First-principles data

Sn diffusion along the coincidence interface of Cu(111) with β-Si3N4(0001), 9:1 supercell match, relative rotation 0°, with the strain (-0.3% and -0.3%) applied to Si3N4 by PBEsol (remark: the same calculation in r2SCAN missed its lab check; an idealized interface) -> energy of the substitutional Sn above the most stable state of Sn there 0.00 eV, energy of the pair of substitutional Sn and a vacancy on Cu sites above the most stable state of Sn there 0.32 eV, energy of the Sn interstitial or interstitialcy above the most stable state of Sn there 0.66 eV
monoclinic HfO2(-111), initially bare, with 10.7 HBr per nm² added, recoil ejection of H3O from the surface, H3O with no covalent bonds to the surface and its O 1.57 Å below the highest atom, kicked as a whole along the outward normal with 6.125 eV, 1.31 nm² cell, 0 K, single trajectory by r2SCAN molecular dynamics -> magnetic moment within the H3O's atomic spheres (at 50.57 fs) 0.00 μB, magnetic moment within the H3O's atomic spheres (at 58.52 fs) 0.00 μB, magnetic moment within the H3O's atomic spheres (at 68.17 fs) 0.00 μB, magnetic moment within the H3O's atomic spheres (at 76.78 fs) 0.00 μB
a 4-atom Ru cluster on α-cristobalite SiO2(101) with 2.4 OSiMe3 and 2.4 OH per nm², lowest form found, unreacted with the surface by r2SCAN+rVV10 (remark: this method missed its lab check; may include a change of the surface itself; an atom lies within the surface; rests on an intact structure that is metastable against reacting with the surface; the flat form isn't level) -> binding energy per atom against isolated adatoms (positive if bound) 2.22 eV, energy to detach one atom as an isolated adatom 3.24 eV, energy to split into adsorbed clusters of 2 and 2 atoms 4.41 eV
gas-phase reaction Hf(CH3O)3Cp + SiH(OSiH3)3 → HfH(CH3O)2Cp + Si(OCH3)(OSiH3)3, second reactant: a molecular model of a hydride; surface modeled: silica by ωB97X-D3(BJ) -> reaction entropy at 298 K and 1 bar 11.0 J/(mol K), zero-point contribution to the reaction enthalpy -2.2 kJ/mol
Ir(111), with a quarter layer of O in fcc hollows (2×2), C atom (bonded to 3 C and Ir) of intact adsorbed (1,5-cyclooctadiene)(ethylcyclopentadienyl)iridium, coverage 0.98 per nm² by r2SCAN on r2SCAN+rVV10 geometries -> Bader charge of C (ground state) -0.08 e, Bader charge of C (with the core hole, counting its charge) -1.21 e, adsorbate's gain of Bader electrons with the core hole (which overstates the charge transfer) 0.64
amorphous InGaZnO4 generated with a cooling rate of 270 K/ps, In atom (bonded to 6 O; 3.97 Å from the defect) at an O vacancy holding one H (charge -1; as H on metal; the missing O was bonded to 1 In, 1 Ga and 2 Zn; nearest metals Ga at 1.7 Å, Zn at 1.9 Å, In at 2.1 Å, Zn at 2.2 Å and Zn at 3.4 Å) by r2SCAN (remark: not checked against measurements; a learned potential made the glass; metals trap two of the electrons, and in HSE06 such forms are almost never as stable as charge +1; without the cell's charged background, about 0.2 eV higher per unit of positive charge; with the core hole its sign may differ) -> initial-state In 1s binding-energy shift (relative to its element's mean in the defect-free film) 0.01 eV, initial-state In 1s binding-energy shift (relative to the same atom without the defect) -0.01 eV
indium vacancy near the interface between Al2O3 and As-terminated In0.5Ga0.5As(001), in In0.5Ga0.5As, 8.4 Å off interface 2, lower face (001) of In0.5Ga0.5As terminated by As against Al2O3, bonded to 4 As by HISS (remark: one site in one model; the defect moves or rebonds away from this site; not converged with the cell's size; a broken-symmetry spin state; the same calculation in HSE06 missed its lab check) -> effective correlation energy U (charge 0) -0.79 eV
clean AlAs(001)-c(4×4)β, reaction InCH3(g) → InCH3* (adsorption of a growth species), 1.28 nm² cell by HSE06-D3(BJ)//r2SCAN+rVV10 (remark: a bond of the slab itself opens; its k-points omit Γ, so the gap may be too wide) -> theoretical gap of the thin slab with its surface states (before adsorption) 1.63 eV, highest occupied level of the slab (before adsorption, relative to vacuum) -5.55 eV, lowest unoccupied level of the slab (before adsorption, relative to vacuum) -3.92 eV, theoretical gap of the thin slab with its surface states (with the molecule adsorbed) 1.25 eV, highest occupied level of the slab (with the molecule adsorbed, relative to vacuum) -5.03 eV, lowest unoccupied level of the slab (with the molecule adsorbed, relative to vacuum) -3.78 eV